Computed values

* Ba4PtP, (001) film, about 10 Å thick (on the ordered crystal's own axes), with Au for the outermost Pt: HSEsol DOS within ~0.2 eV of EF 0.800 states/eV per atom